| compound | space group | theory | computed Eg [eV] |
|---|---|---|---|
| Ba3CdGe2O8 | P-3m1 | HSE06 hybrid DFT | 4.8 |
| OPoU | P4/nmm | HSE06 hybrid DFT | 0.1 |
| C8H16N6NiO4 | P21/c | HSE06 hybrid DFT | 4.6 |
| Pt3Pu2Si5 | Ibam | r2SCAN meta-GGA | 0.0 |
| Li3O8PdSc3 | R-3m | r2SCAN meta-GGA | 2.1 |
| Ba4Cu2O9Sc2 | Fmmm | r2SCAN+U | 1.1 |
| Sr8Mn2PtN8 | C2/m | HSE06 hybrid DFT | 0.0 |
| CaS4Y2 | Pnma | HSE06 hybrid DFT | 2.5 |